Simulation summary

At the optB88-vdW//r2SCAN+rVV10 level, an inhibitor layer of benzaldehyde (bound by benzaldehyde → benzaldehyde*) on bare TiN(100) slab (surface cell area 1.78 nm²) (remark: r2SCAN+rVV10 missed its lab check on layers' densities and losses) shows a mean reaction energy of the molecules added between 0 and 0.6 per nm² of -1.79 eV. At the HSE06-D3(BJ)//r2SCAN+rVV10 level, the reaction SiH3(nBu) → SiH2(nBu)* + H* (with one of the surface's OH pulled off it and onto the Si in the product's settled form, so that the unit has no bond to the surface; SiH3(nBu) = butylsilane) on OH-terminated amorphous HfO2 (6.7 OH nm⁻²) (surface cell area 1.19 nm²) (remark: not checked against measurements; a product has no bond to the surface, and might desorb; one patch of a glass that a learned potential made) shows a reaction energy to the adsorbed products relative to the separated reactants (annealed surface) of -0.43 eV. According to rev-vdW-DF2//r2SCAN+rVV10, the reaction SiH3(NiPr2) → SiH3* + NiPr2* (SiH3(NiPr2) = (diisopropylamino)silane) at a full inhibitor layer of butanethiol (bound by BuSH → C4H9S* + ½ H2; 6.1 per nm²) on bare W(110) (1.48 nm² cell) (remark: not checked against measurements; from a constrained structure, not a true saddle; the inhibitors move aside, over an unknown barrier) has a transition-state energy relative to the separated reactants of 6.75 eV, an activation energy E_a referenced to the adsorbed state of 7.10 eV and a ΔE‡ shift of the TS level by the inhibitor (inhibited − uninhibited, best site on each) of 9.36 eV. At the transition-state theory on optB88-vdW//r2SCAN+rVV10 level, the reaction HfCp2Me2 → C12H15Hf* + H* (by C-H scission; HfCp2Me2 = bis(cyclopentadienyl)dimethylhafnium) at a full inhibitor layer of bis(dimethylamino)dimethylsilane (bound by SiMe2(NMe2)2 → SiC6H17N2* + ½ H2; 1.9 per nm²) on bare Ru(0001) surface (at a gas pressure of 10 Pa, in a 1.57 nm² simulation cell) (remark: not checked against measurements; an unconfirmed saddle; assumes that the H is carried off; the inhibitors move aside, over an unknown barrier; with estimated vibrations) shows a log10 of the net turnover frequency in s⁻¹ at 150 °C, neglecting competing reactions of -14.0, a log10 of the net turnover frequency in s⁻¹ at 250 °C, neglecting competing reactions of -12.0 and a log10 of the net turnover frequency in s⁻¹ at 350 °C, neglecting competing reactions of -10.6. At the transition-state theory on rev-vdW-DF2//r2SCAN+rVV10 level, bis(N,N'-diisopropylacetamidinato)cobalt adsorbed on a full inhibitor layer of (dimethylamino)trimethylsilane (bound by SiMe3(NMe2) + H* → SiC3H9* + C2H7N; 2.8 per nm²) on OH-terminated amorphous SiO2 (4.1 OH nm⁻²) (at a gas pressure of 10 Pa, in a 1.45 nm² simulation cell) (remark: not checked against measurements; one patch of a glass that a learned potential made; the slab has a lower form; with estimated vibrations) shows a log10 of the equilibrium site occupancy (fraction of sites) by the intact molecule at 250 °C, neglecting reactions of -9.9. According to r2SCAN+rVV10, tricarbonyl(trimethylenemethane)ruthenium adsorbed on a full inhibitor layer of pinacolborane (bound by HBpin + H* → BC6H12O2* + H2; 1.7 per nm²), less one molecule per cell, on non-crystalline Si3N4 with 4.3 surface NH2 and 4.3 surface NH per square nanometer (surface cell area 1.16 nm²) (remark: not checked against measurements; one patch of a glass that a learned potential made; the slab has a lower form) has an adsorption energy for molecular (undissociated) adsorption, negative if favourable of -0.79 eV. According to r2SCAN+rVV10, H2O adsorbed on a full inhibitor layer of thiophene (bound by thiophene → C4H3S* + ½ H2; 4.7 per nm²) on bare Cu(111) surface (surface cell area 1.48 nm²) (remark: includes a rearrangement of the surface; the reference surface relaxed to a lower form) has a closest approach of the molecule's H to any surface C atom of 2.32 Å and a Bader net charge of the adsorbate of -0.04 e. At the transition-state theory on rev-vdW-DF2//r2SCAN+rVV10 level, the reaction MoOCl(μ-O)* + H2 → MoHO(μ-O)* + HCl on Si(100)-(2×1), with one H on each dimer atom, carrying the product of Si-H* + MoO2Cl2 → Si-MoO2Cl* + HCl (with one of its O inserted into a bond of the surface) (at a gas pressure of 10 Pa, in a 1.18 nm² simulation cell) (remark: not checked against measurements; a barrierless path may exist; a lower path may exist; a spin crossing wasn't calculated; a structure isn't fully relaxed; the precursor's own reaction is doubtful) shows a log10 of the net turnover frequency in s⁻¹ at 150 °C, neglecting competing reactions of -13.9, a log10 of the net turnover frequency in s⁻¹ at 250 °C, neglecting competing reactions of -10.2, a log10 of the net turnover frequency in s⁻¹ at 350 °C, neglecting competing reactions of -7.8 and a log10 of the net turnover frequency in s⁻¹ at 450 °C, neglecting competing reactions of -6.1.